HSE06 hybrid DFT predicts that a neutral Sn-on-Zr antisite (14-fold site) in tetragonal Zr$_6$Sn$_2$O (zirconium tin oxide) (space group P4/mnc, no. 128) (simulation box of 36 atoms) has a D(E) averaged from about 0.4 eV below to about 0.4 eV above E$_F$ of 0.530 states/eV per atom. HSE06 hybrid DFT predicts that the (110) surface of tetragonal Pb$_2$SeTe (space group I4$_1$/amd, no. 141) (t$_{film}$ = 8.9 Å) has an E$_{vac}$ − E$_{VBM}$ of 5.06 eV. PET-OMAD-S (machine-learned potential) gives a neutral Pt-on-Ag antisite in monoclinic Ru$_2$PtAg intermetallic (space group Cm, no. 8) (36-atom supercell, referenced to the pure elements) an energy of formation of -0.27 eV. r2SCAN+SOC predicts that substitutional Si in cubic gold (space group Fm$\bar{3}$m, no. 225) (1 out of 27) has a D(E) averaged from about 0.4 eV below to about 0.4 eV above E$_F$ of 0.317 states/eV per atom. DFT (PBEsol) predicts that tetragonal Hf$_2$TaSi$_2$ (hafnium tantalum silicide) (space group P4/mbm, no. 127) has a volume of 16.8 Å³ per atom. rMS-RPBEl predicts that a neutral vacant Ti site in tetragonal Zr$_2$TiNbN$_4$ (zirconium titanium niobium nitride) (space group P4mm, no. 99) (simulation box of 32 atoms) has a D(E) averaged from about 0.4 eV below to about 0.4 eV above E$_F$ of 0.364 states/eV per atom. WC gives trigonal Zr$_7$TaAu$_2$C$_4$As$_2$ (space group P3m1, no. 156) (middle impurity pair) a D(E) averaged from about 0.4 eV below to about 0.4 eV above E$_F$ of 0.514 states/eV per atom. DFT (PBEsol) gives a (100) surface slab of ZrPd$_2$Cu intermetallic (approximately 8 Å in thickness, {110}-oriented with respect to the parent tetragonal axes) a D(E) averaged from about 0.2 eV below to about 0.2 eV above E$_F$ of 0.888 states/eV per atom.